Calculated properties

a shorted capacitor of polar (Pca21) Hf0.5Zr0.5O2 (001) between RuAl(110) electrodes, 8 cation planes thick, ordered alloy, CsCl-type RuAl strained to fit the film, abrupt single-domain model, polarization counted from cubic fluorite, with 1/2 O added and 1/2 H added for each outermost cation at its top interface, polarized toward the top interface, at the interface that the polarization points toward | r²SCAN+rVV10 (remark: not checked against measurements) | number of contacts per unit area between film H and electrode Ru atoms 3.8 per nm² | shortest H(film)–Ru(electrode) distance 1.63 angstrom | ⟨d⟩ of H(film)–Ru(electrode) contacts 1.66 angstrom | number of contacts per unit area between film O and electrode Al atoms 7.6 per nm² | shortest O(film)–Al(electrode) distance 1.80 angstrom | ⟨d⟩ of O(film)–Al(electrode) contacts 1.85 angstrom